DFT results

| Compound | Space group | System | Theory | Remark | Result |
|---|---|---|---|---|---|
| CdPtMg₂Sr | No. 107 | - | PBEsol | - | ΔEf -0.47 eV/atom |
| Cd₄BeSe₅ | No. 82 | - | PBEsol | - | me* 0.09 m_e |
| HgBaSbH | No. 129 | using the BaHgAsH cell parameters | mBEEF | doubtful: it relaxed to a cell whose proportions differ from the given one's by over 8% | D(E) averaged from about 0.2 eV below to about 0.2 eV above EF 0.110 states/eV per atom |
| Al₆GaN₃P₄ | No. 160 | - | r²SCAN | - | cell volume per atom 16.0 Å^3/atom |